Calculated properties

We ran LAK ΔSCF on r²SCAN geometries on an In atom (neighbours O at 2.06, 2.10, 2.16 and 2.20 Å; H at 1.92 Å; nearest metal Zn at 2.93 Å; 1.92 Å from the defect) at an O vacancy holding one H (charge +1; as H on metal; the missing O was bonded to 3 In and 1 Zn; nearest metals In at 2.1 Å, Zn at 2.4 Å, In at 2.6 Å, In at 2.7 Å and In at 3.0 Å) in indium zinc oxide (amorphous, 2 In per 1 Zn) (remark: not checked against measurements; a learned potential made the glass; includes a lasting rearrangement of the glass; without the cell's charged background, about 0.2 eV higher per unit of positive charge) and found that its In 3d BE shift vs. mean In BE of the defect-free film is 0.13 eV. When an In atom (with a share of the trapped electrons; neighbours O at 2.16, 2.16, 2.19 and 2.33 Å; nearest metal In at 2.93 Å; 1.87 Å from the defect) at an O vacancy (charge 0; the missing O was bonded to 3 In; nearest metals In at 1.5 Å, In at 1.9 Å, In at 2.7 Å, In at 2.8 Å and Zn at 2.9 Å) in indium zinc oxide (amorphous, 5 In per 1 Zn) is calculated with r²SCAN ΔSCF (remark: not checked against measurements; a learned potential made the glass), the In 3d BE shift vs. mean In BE of the defect-free film is -0.07 eV.